{"compound": "albite (NaAlSi₃O₈)", "method": "r2SCAN meta-GGA", "highest polar longitudinal frequency [cm-1]": 1227}